{"compound": "H-covered Si(001)-(2×1) with unrebonded SB step edges, apart from the reacting sites", "system": "reaction SiH2(g) → SiH2* (addition to dangling bonds; the Si atom bridges the two sites) at two neighbouring atoms of a step's edge (bare Si and bare Si), 4.73 nm² cell", "method": "r2SCAN+rVV10", "Si-Si distance at the transition state (a bond that the reaction forms, shorter of two) [Å]": 2.30, "Si-Si distance at the transition state (a bond that the reaction forms, longer of two) [Å]": 3.70, "lower bound on the size of the imaginary frequency along the reaction coordinate at the TS [cm^-1]": 106}
{"compound": "H-covered Si0.5Ge0.5(001)-2×1, strained to the lattice of Si (−2.0%)", "system": "reaction SiCl2(g) + H* → SiHCl2* (insertion in a surface bond) at a surface Si atom, 2.36 nm² cell", "method": "r2SCAN+rVV10", "remark": "one random arrangement of the alloy", "d(Si–Si) at the TS (bond formed) [Å]": 2.34, "d(Si–H) at the TS (bond formed) [Å]": 1.66, "R(Si-H) in the transition-state geometry, bond broken [Å]": 1.83, "lower bound on the size of the imaginary frequency along the reaction coordinate at the TS [cm^-1]": 340}